Calculated properties

DFT (r2SCAN) gives Sc2BeSi3 (P6/mmm) a net moment of 0.00 μB per atom.

DFT (r2SCAN) predicts that ScAuGe (P-6m2) has a net moment of 0.00 μB per atom.

DFT (r2SCAN) predicts that Sr2IrSi3 (P6/mmm) has a net moment of 0.00 μB per atom.

r²SCAN+rVV10 gives Cs2(OH)2·H2O (Imm2) a net moment of 0.00 μB per atom.

DFT (r2SCAN) gives BaSi2-type barium digermanide a net moment of 0.00 μB per atom.

r²SCAN+rVV10 gives BeSbF5 (Pna21) a net moment of 0.00 μB per atom.

DFT (r2SCAN) predicts that TaWB8 (R3m) has a net moment of 0.00 μB per atom.

r²SCAN+U predicts that CsNiGaF6 (Imma) has a net moment of 0.00 μB per atom.

DFT (r2SCAN) gives GdRuSiH (P4/nmm) a net moment of 1.78 μB per atom.

DFT (r2SCAN) predicts that BaZn2 (Imma) has a net moment of 0.00 μB per atom.

DFT (r2SCAN) gives Ca2CrWO6 (P21/c) a net moment of 0.20 μB per atom.

DFT (r2SCAN) predicts that Eu2BeH6 (C2) has a net moment of 1.56 μB per atom.

r²SCAN+U predicts that iron(II) niobate (P42/mnm) has a net moment of 0.00 μB per atom.

DFT (PBE) gives LiPtAsS2 (Cmc21) a net moment of 0.00 μB per atom.

DFT (PBE) gives cubic Laves phase LaMg2 a net moment of 0.00 μB per atom.

r²SCAN+rVV10 predicts that AgHgMnI5 (P21) has a net moment of 0.00 μB per atom.